Computed values

He_i diffusion in trinickel silicide (Pm-3m) was studied in r2SCAN+rVV10 on rescaled r2SCAN geometries (remark: not checked against measurements), where its classical energy barrier to three-dimensional migration (no ZPE) equals 0.48 eV and its 3D diffusion barrier with r2SCAN zero-point correction equals 0.45 eV.
He_i diffusion in iridium monosilicide (Pnma) (pathway passes through substitutional He on the Si site, with the Si atom kicked out) was studied in r²SCAN (remark: not checked against measurements; one hop wasn't confirmed by a DFT saddle, so a barrier may be higher), where its classical energy barrier to three-dimensional migration (no ZPE) equals 1.57 eV and its 3D migration energy barrier Em with zero-point correction equals 1.50 eV.
C_i diffusion in Ru2Al3 (I4/mmm) was studied in r²SCAN (remark: not checked against measurements), where its classical energy barrier to three-dimensional migration (no ZPE) equals 1.94 eV and its 3D migration energy barrier Em with zero-point correction equals 1.92 eV.
S_i diffusion in elemental ruthenium (P63/mmc) was studied in PBEsol on rescaled r2SCAN geometries (remark: not checked against measurements; the small cell strains the interstitial, raising its energy; the small cell strains the saddle, raising its energy), where its classical energy barrier to three-dimensional migration (no ZPE) equals 1.11 eV and its 3D diffusion barrier with r2SCAN zero-point correction equals 1.10 eV.